First-principles data

When ordered Cs0.5K2.5P in P3m1, #156 is calculated with LDA, the average volume per atom is 33 Å³ per atom. When Mg2Cd2S3Se in Pmm2 is calculated with WC, the average volume per atom is 24 Å³ per atom. We ran r²SCAN on RuRh2In3 intermetallic in P4/mmm, #123 and found that its average volume per atom is 16 Å³ per atom. We ran r²SCAN on Ag3SeO3F3 in R3 and found that its average volume per atom is 14 Å³ per atom.